low-density a-InGaZnO₄ (ρ = 4.75 g/cm³), In atom (neighbours O at 2.12, 2.15, 2.17, 2.25 and 2.43 Å; H at 1.91 Å; nearest metal Zn at 3.01 Å; 1.91 Å from the defect) at an O vacancy holding two H (charge 0; as two H on metals; the missing O was bonded to 2 In and 1 Ga; nearest metals Ga at 1.7 Å, In at 2.0 Å, In at 2.4 Å, Ga at 3.3 Å and Zn at 3.8 Å)
functional: HSE06 ΔSCF on r2SCAN geometries
remark: not checked against measurements; a learned potential made the glass
core-level In 3d binding-energy shift (relative to its element's mean in the defect-free film): -0.16 eV